At the HSE06 level, V_O near the SiO2/GaN interface on the polar faces of GaN (1.4 Å from the N-face GaN (000-1) interface (interface 2) into the amorphous SiO2) (remark: one site in one model; includes a wider rearrangement of the stack; this method missed its lab check) shows a defect transition level (+2/0) above EV of GaN of 2.50 eV.